formula & symmetry & case & method & remark & result \\
\hline
ordered KMg$_{0.5}$Zn$_{0.5}$F$_{3}$ & Fm$\bar{3}$m & - & DFT-PBEsol & - & formation energy from the elements -2.93 eV per atom \\
ordered Si$_{1.5}$Ge$_{0.5}$C & Imm2 & - & r2SCAN+D3(BJ) & - & electronic density of states near the Fermi level (within about 0.4 eV) 0.120 states/eV per atom \\
LiAgBi2I8 & C2/m & - & DFT-PBE & doubtful: the cell and its end members may not have kept one structure & AgBiI$_{4}$–LiBiI$_{4}$ mixing energy (Imma endmembers as reference) 0.791 meV per atom \\
ordered NiGe$_{0.5}$Si$_{0.5}$ & P2$_{1}$ & (100) facet, d$_{slab}$ = 9.2 Å & DFT-PBE & - & work function Φ 4.46 eV \\
ordered WSi$_{1.5}$Ge$_{0.5}$ & Amm2 & (010) facet, d$_{slab}$ = 4.6 Å & DFT-PBE & - & surface energy 2.00 J/m2 \\
ordered Na$_{0.5}$Li$_{0.5}$AlSe$_{2}$ & C222$_{1}$ & neutral V$_\text{Al}$ defect (site 1 of 2), supercell of 32 atoms & DFT-PBEsol & - & avg. 1NN radial relaxation around the defect (+ outward, − inward) -0.230 Å; greatest distance moved by any host atom 1.689 Å \\
Pd3Fe & Pmmn & (100) surface, 4.4 Å film & PET-OMat-S (machine-learned potential) & - & surface energy 1.41 J/m2 \\
ordered Sn$_{0.5}$Si$_{0.25}$Ge$_{0.25}$O$_{2}$ & Immm & - & DFT (LDA) & - & reciprocal of the direction-averaged inverse hole effective mass 1.423 m_0; Voigt–Reuss–Hill shear modulus 124.4 GPa; VRH-averaged elastic modulus E 316.5 GPa; highest phonon frequency at q = 0 for the cell used in the calculation 819.6 1/cm \\